Simulation summary

Q: What does r²SCAN ΔSCF on r²SCAN+rVV10 geometries give for an N atom (in C11H24HfN3; bonded to H, 2 C and Hf; donating an H bond to O) of reacted HfCp(NMe2)3 (turned into C11H24HfN3 (with H from the slab, on O)) on hydroxylated (-111) surface of monoclinic ZrO<sub>2</sub> with 4.5 bridging OH groups per nm² (coverage 0.75 per nm²) (remark: not checked against measurements; other products may be lower)?
A: The core-level N 1s binding-energy shift (relative to N bonded to 2 C and Hf in gaseous HfCp(NMe2)3) is 0.98 eV, the initial-state part of the N 1s shift (relative to N bonded to 2 C and Hf in gaseous HfCp(NMe2)3) is 1.46 eV and the final-state (screening) part of the N 1s shift (relative to N bonded to 2 C and Hf in gaseous HfCp(NMe2)3) is -0.48 eV.

Task: estimate the ωB97M(2)//PBE0-D3(BJ) result for the gas-phase reaction [Ti(OH)4]2 → 2 Ti(OH)4 (remark: not checked against measurements).
Answer: dissociation enthalpy at 298 K 91.1 kJ/mol

Task: estimate the r²SCAN-D4//ωB97X-D3(BJ) result for gaseous Ru(dmbd)(CO)3 (name: tricarbonyl(2,3-dimethylbutadiene)ruthenium) (remark: not checked against measurements).
Answer: vertical ionization energy 8.09 eV, adiabatic ionization energy 7.47 eV, adiabatic electron affinity (the anion is rearranged) 0.54 eV and anion vertical detachment energy (the anion is rearranged) 2.14 eV

Q: What does HSE06 ΔSCF on r²SCAN+rVV10 geometries give for a Cl atom (in Cl3Hf; bonded to Hf, and to 2 Zn of the surface) of reacted HfCl4 (split into Cl3Hf (on F, O and Zn) and Cl (on Zn)) on fluorinated wurtzite ZnO(10-10), with 11.9 F per nm² (coverage 0.75 per nm²) (remark: its lab check passed, but had no case like this; the surface is metastable, as it has a lower form; other products may be lower)?
A: The core-level Cl 2p3/2 binding energy (from the vacuum level of the adsorbate-free surface, calibrated to one measured line) is 206.16 eV.

Q: What does r²SCAN give for SiO2 [P3121] (α-quartz structure, in tension along [10-1-1], other stresses relaxed) (remark: the indices depend on the axes' setting, which may be turned 180° about c from the usual one)?
A: The transverse strain (along [-12-10], at 1% tensile strain) is 0.0 %, the transverse strain (along [-12-10], at 2.5% tensile strain) is 0.3 %, the transverse strain (along [-12-10], at 3.8% tensile strain) is 0.7 %, the transverse strain (along [-12-10], at 4.4% tensile strain) is 1.3 % and the transverse strain (along [-12-10], at 4.7% tensile strain) is 1.4 %.

Q: What does RPBE on r²SCAN+rVV10 geometries give for a short-circuited Cu(110)/Hf<sub>0.5</sub>Zr<sub>0.5</sub>O<sub>2</sub>(001)/Cu(110) capacitor with a polar Pca2_1 film (8 cation planes thick, ordered alloy, fcc Cu strained to fit the film, abrupt single-domain model, polarization counted from cubic fluorite) (remark: not checked against measurements)?
A: The out-of-plane electric field in the film (negative if it opposes the polarization) is 0.7 MV/cm.

Task: estimate the r²SCAN+rVV10 result for RuCp2 adsorbed on bare bixbyite In2O3(111) (coverage 0.56 per nm², intact).
Answer: net Bader charge on the adsorbate 0.07 e and vacuum level shift on adsorption -0.67 eV

Task: estimate the RPBE on rescaled rev-vdW-DF2 geometries result for O at a subsurface interstitial site of Al-terminated Al<sub>3</sub>Ta(110) (the most weakly bound atom of an adsorbed layer of 4.3 O atoms/nm² (3 per cell), with the others left on the surface, most stable site 2.15 to 5 Å deep) (remark: the same calculation in rev-vdW-DF2 missed its lab check on pure metals).
Answer: energy relative to O on the surface 2.74 eV